DFT (PBEsol) gives tetragonal MnIr4Al5 (space group P4/mmm, no. 123) a crystallographic density D_x of 12.14 g cm⁻³, a mean nearest-neighbour distance of 2.556 Å, a unit-cell edge length a of 2.966 Å, a c lattice constant of 14.91 Å and a mean Ir-site bond distance (CN = 8) of 2.588 Å.